| Compound | Space group | Case | Functional | Remark | Result |
|---|---|---|---|---|---|
| NaIH₆ | R3̄m, #166 | - | r2SCAN | without LO-TO splitting | highest Γ-point phonon frequency 1609 cm^-1 |
| ZrSSe | Pmn2₁, #31 | in the TiSSe lattice | vdW-DF3-opt2 | - | average DOS within approximately ±0.4 eV of the Fermi level 0.208 states/eV per atom |
| Ag2TlGaSSe3 | P1 | - | r2SCAN | doubtful: the gap is so narrow that the bands may be inverted | electron band mass 0.05 m₀ |
| In₈N₅P₃ | P3m1, #156 | - | PET-OMat-S (machine-learned potential) | - | bulk modulus B0 84 GPa |
| Sn₂PtS₃Se₃ | Cm, #8 | under biaxial strain of +2% in the (001) plane | r2SCAN+rVV10 | - | lowest Γ-point phonon frequency excluding acoustic modes (imaginary reported as negative) 56.31 cm^-1 |
| GdGa3O6 | R3 | -2.4% uniaxial strain along [0001] | PET-OMat-S (machine-learned potential) | without LO-TO splitting | highest Γ-point phonon frequency 645 cm^-1 |
| Cd₂Be₂S₃Se | R3m, #160 | -1.5% [11̄00] uniaxial strain | r2SCAN | - | low-frequency dielectric constant 9.0 |
| Zn₃Al₅ | R3̄m, #166 | - | MACE-MPA-0 (machine-learned potential) | - | volume 16.1 Å³/atom |
| NbWS₄ | C2/m, #12 | - | BEEF-vdW | - | volume 20.1 Å³/atom |
| Ti₂ZnGe | I4/mmm, #139 | - | HSE06 | without LO-TO splitting | highest Γ-point phonon frequency 303 cm^-1 |
| Zr2VB4 | Immm | +2.4% biaxial strain in the (001) plane | PBEsol | without LO-TO splitting | highest Γ-point phonon frequency 884 cm^-1 |
| NbRh2Al | P4/mmm | - | HSE06 | - | volume 14.3 Å³/atom |
| Co₂NiMgN | P4/mmm, #123 | - | PET-OMat-S (machine-learned potential) | - | G_Hill 80.08 GPa; Young's modulus (Voigt–Reuss–Hill average) 205.0 GPa; C11 286.7 GPa; C12 76.78 GPa; C13 94.74 GPa; C33 293.7 GPa |
| Mg₂CdZnO₄ | P4mm, #99 | under biaxial strain of -4.5% in the (001) plane | PBEsol | - | strain energy per atom 15.47 meV per atom; mean in-plane stress (negative in compression) -3.705 GPa |
| Zn₂InGa₃O₈ | R3̄m, #166 | - | PBEsol | - | C33 319.5 GPa; C44 66.48 GPa; Hill-averaged Poisson ratio 0.310; vL (polycrystal) 6.574 km s⁻¹; transverse acoustic velocity vT in polycrystalline form 3.448 km s⁻¹; elastic-constant Debye temperature TD 517.2 K |
| Ag₃AlGa₂Se₆ | P31m, #157 | - | HSE06 | - | calculated VBM–CBM gap 1.07 eV |